Computed values

r²SCAN gives TiCrRuGa (F-43m) an E_form of -0.53 eV/atom. r²SCAN predicts that HfVMo (Imma) has an E_form of -0.14 eV/atom. r2SCAN+U gives orthorhombic Co1 Fe1 Mg14 O16 (Pmmm, orthorhombic) an E_form of -2.83 eV/atom. r²SCAN predicts that monoclinic In5 La4 Pd2 (P2/m, monoclinic) has an E_form of -0.70 eV/atom. r2SCAN+U gives tetragonal Fe3 O6 Rb5 (I-42d, tetragonal) an E_form of -1.56 eV/atom. r2SCAN+rVV10 predicts that trigonal Ce2 Cl3 H2 I1 (P3m1, trigonal) has an E_form of -1.91 eV/atom. r2SCAN+U gives Cs2CdNiF6 (Fm-3m) an E_form of -2.67 eV/atom. r2SCAN+rVV10 gives Tl4Dy3TmS8 (R-3m) an E_form of -1.74 eV/atom. r²SCAN gives Ba2Pt3ZnGa4 (P-4m2) an E_form of -0.75 eV/atom. r²SCAN predicts that tetragonal Ga1 Si1 Zr4 (P4/mcc, tetragonal) has an E_form of -0.68 eV/atom. r2SCAN+rVV10 gives rhombohedral Mn1 Na3 Se8 Sn3 (R-3m, rhombohedral) an E_form of -0.78 eV/atom. r²SCAN predicts that V5Cr4Au (P4/mmm) has an E_form of 0.01 eV/atom. r2SCAN+rVV10 gives monoclinic In2 La1 Sn1 Te4 (P2/m, monoclinic) an E_form of -0.73 eV/atom. r²SCAN predicts that ZrTi2C3 (P-3m1) has an E_form of -0.93 eV/atom. r²SCAN gives monoclinic Cu1 In1 P2 Sr1 (C2/m, monoclinic) an E_form of -0.63 eV/atom. r2SCAN+rVV10 predicts that monoclinic Pb1 S6 Sn3 (P21/m, monoclinic) has an E_form of -0.50 eV/atom. r²SCAN gives rhombohedral Cs2 F12 Ra1 Zn3 (R-3m, rhombohedral) an E_form of -2.70 eV/atom. r2SCAN+U predicts that KCrF6 (R-3) has an E_form of -2.61 eV/atom. r²SCAN predicts that rhombohedral C1 Ga1 Hf2 (R3m, rhombohedral) has an E_form of -0.81 eV/atom. r²SCAN predicts that orthorhombic Ag3 Ga1 Mg2 (Cmmm, orthorhombic) has an E_form of -0.13 eV/atom. r2SCAN+U gives BaMn2TiSi2O10 (P21/m) an E_form of -2.82 eV/atom. r²SCAN gives cubic Al1 Ni1 Ti1 Zn1 (F-43m, cubic) an E_form of -0.44 eV/atom. r²SCAN predicts that tetragonal Mg1 Pt6 Sb1 (P4/mmm, tetragonal) has an E_form of -0.44 eV/atom. r2SCAN+U+rVV10 gives monoclinic Cl9 Fe3 Na1 (Cc, monoclinic) an E_form of -1.15 eV/atom. r²SCAN gives orthorhombic Al1 In1 Sr1 (Ima2, orthorhombic) an E_form of -0.44 eV/atom. r²SCAN predicts that BaSrAmHfO6 (P-1) has an E_form of -3.33 eV/atom. r2SCAN+rVV10 predicts that orthorhombic As1 Ba4 O1 Sb1 (Cmcm, orthorhombic) has an E_form of -1.80 eV/atom. r2SCAN+rVV10 gives monoclinic Ag1 Te5 Y6 (C2/m, monoclinic) an E_form of -1.36 eV/atom. r²SCAN gives tetragonal Au1 In8 Mg2 (P4/mmm, tetragonal) an E_form of -0.09 eV/atom. r²SCAN gives CrB-type LuGa an E_form of -0.69 eV/atom. r2SCAN+U predicts that triclinic Na2Cu2Si4O11·2H2O (P-1, triclinic) has an E_form of -2.15 eV/atom. r2SCAN+rVV10 gives monoclinic As1 Ba3 I2 (C2/m, monoclinic) an E_form of -1.72 eV/atom.